First-principles data

ωB97M-V/SMD//B3LYP-D4 run on the aqueous cleavage of the Si-N bond of Si(NHSiH3)3-NH2 (a cluster model of silicon nitride) by H2O2 (keeping its O-O bond), 3 further explicit waters, etchant at 1 mol/L, associative path (remark: this method missed its lab check; the change with temperature is unreliable; ωB97M-V's Si-N barriers are far below those from measured etch rates) finished: Δ‡G at 80 °C (greatest increase from the reactants or any preceding local minimum) = 65.5 kJ/mol, log10 of the reaction rate per bond in 1/s from the Eyring equation at 80 °C with 1 M etchant = 3.2